Compound, Case, Theory, Remark, Lowest-formation-energy charge state across the whole amorphous InGa3Zn2O8 band gap [e]
an O vacancy with added 2 H near the interface of amorphous HfO2 on amorphous InGa3Zn2O8, 0.2 Å into the amorphous HfO2 from interface 1, HISS, one site in one model; shallow levels aren't counted; the passivant doesn't stay bonded at the defect, 4
tin substituting for gallium together with added hydrogen near the amorphous Al2O3/amorphous InGa3Zn2O8 interface, 6.3 Å into the amorphous InGa3Zn2O8 from interface 1, TASK, one site in one model; shallow levels aren't counted; includes a wider rearrangement of the stack; its depth differs with its charge, 2